Computed values

We ran MACE-MPA-0 (machine-learned potential) on the lutetium cobalt zirconium oxide Lu2CoZrO6 (space group Fm-3m) and found that its volume is 12.0 Å³ per atom. When In2Ga2As3Sb (space group Cm) is calculated with DFT-PBE, the volume is 28.1 Å³ per atom. We ran DFT-PBEsol on intermetallic Ta3Ru8Al (space group R3m) and found that its volume is 15.0 Å³ per atom. When ordered Hf0.5Ti0.5S2 (space group Pmmn) is calculated with DFT-PBE, the volume is 23.6 Å³ per atom. We ran DFT (LDA) on AuSbSe2 (space group P3m1) and found that its volume is 27.8 Å³ per atom. When As2B5P3 (space group R3m) is calculated with GFN1-xTB (tight binding), the volume is 12.4 Å³ per atom. We ran PET-OMAD-S+D3(BJ) (machine-learned potential) on WMoS4 (space group P-6m2) (-3% biaxial strain in the (0001) plane) and found that its volume is 15.6 Å³ per atom. We ran RPBE+D3 on ordered InGa0.5Al0.5S3 (space group P-6m2) and found that its volume is 21.3 Å³ per atom. We ran DFT-PBEsol on ordered SrZr0.5Hf0.5S3 (space group P-3m1) (at 4.5 GPa) and found that its volume is 21.5 Å³ per atom. We ran PET-OMAD-S (machine-learned potential) on ordered Ti1.5Zr0.5NbN3 (space group P3m1) (at 12 GPa) and found that its volume is 9.7 Å³ per atom. We ran PET-MAD-S 1.6 (machine-learned potential) on N2OZr2 (space group P21/m) ((001) biaxial strain, ε = +1.5%) and found that its volume is 13.0 Å³ per atom. When intermetallic PdAu6CoIn2 (space group P3m1) is calculated with DFT-PBE (remark: not the ground state), the volume is 20.0 Å³ per atom.